Crystal & Case & Method & Remark & Length of the newly formed Si–H bond in the product [Å] \\
\hline
hydrogen-terminated silicon (111) with one Si-H bond per top-layer atom & etch step (*Si)Si(OH)3 + H2O(g) + NH3(g) → *SiH + NH3(g) + Si(OH)4(g) (H2O breaking the last Si-Si back bond, with NH3 as the proton's relay; once the site has reacted with 2 H2O), 1.15 nm² supercell & r2SCAN+rVV10 & may include the relief of strain in an etched pit & 1.47 \\
(2×1) Si0.5Ge0.5(100) with one hydrogen atom chemisorbed on each atom of the surface dimers & etch step (*Si)2SiH2 + H(g) → (*Si)SiH3 + *Si• (H• breaking the Si-Si back bond; once the site has reacted with 1 H2), at a site with one Si that starts bonded to H at 1.49, H at 1.49, Si at 2.35 and Si at 2.35 Å, whose 2.35 Å bond breaks, 1.22 nm² cell & r2SCAN+rVV10 & one random arrangement of the alloy & 1.49 \\